compound & case & method & remark & Δφ$_{bn}$ (positive if EWF rises) [eV] \\
\hline
TiN(001)/m-ZrO$_{2}$(010)/TiN(001) stack with 5.5 excess O nm⁻² and an interstitial O & separation of 1.8 Å from the electrode's top atomic plane facing interface 2, areal concentration 9.2×10¹³ cm⁻² & DFT-HSE06 & one site in one model; the defect moves or rebonds away from this site; includes a wider rearrangement of the stack; only its sign was checked against measurements & 0.06 \\
F on O's site in a stack of orthorhombic Hf0.5Zr0.5O2 between W(001) electrodes with 6.0 more O per nm² & 2.4 Å from the electrode's outer plane at interface 1, at a site bonded to 1 W + 2 Zr, 7.5×10¹³ per cm² & LAK & one site in one model; only its sign was checked against measurements & -0.08 \\
interstitial nitrogen in an amorphous Al$_{2}$O$_{3}$ stack between TaN(001) electrodes, enriched by 4.8 O per nm² & defect density = 8.0×10¹³ cm⁻², located in the electrode's outer plane at interface 1 & DFT-HSE06 & one site in one model; another form of the defect shifts it differently; only its sign was checked against measurements & 0.17 \\
F replacing N in the TiN(001)/m-HfO$_{2}$(010)/TiN(001) MIM stack & in the interfacial atomic layer of the electrode at interface 1, 5 Ti nearest neighbours, areal density 9.4×10¹³ cm⁻² & DFT-PBEsol & one site in one model; only its sign was checked against measurements & -0.11 \\
Cl on O's site in a stack of amorphous SiO2 between TaN(001) electrodes with 4.0 more O per nm² & 2.5 Å from the electrode's outer plane at interface 1, at a site bonded to 1 Si + 1 Ta, 8.0×10¹³ per cm² & DFT-HSE06 & one site in one model; only its sign was checked against measurements & -0.43 \\
Si on Ru's site in a stack of amorphous HfO2 between Ru(0001) electrodes & interface 1, first electrode layer from the oxide, 1 hafnium and 9 ruthenium neighbours, N = 10.5×10¹³ cm⁻² & DFT-HSE06 & one site in one model; run without spin; only its sign was checked against measurements & -0.08 \\
Al on Mo's site in a stack of amorphous Al2O3 between Mo(110) electrodes & in the electrode's outer plane at interface 1, at a site bonded to 3 Al + 10 Mo, 8.9×10¹³ per cm² & LAK & one site in one model; only its sign was checked against measurements & -0.22 \\
oxygen vacancy in an O-rich W(110)/a-SiO$_{2}$/W(110) stack (1.8 additional O per nm²) & N = 8.8×10¹³ cm⁻², 1.7 Å from the electrode's outermost plane at interface 2, site with 1 Si and 2 W bonds & LAK & one site in one model; includes a wider rearrangement of the stack; only its sign was checked against measurements & 0.09 \\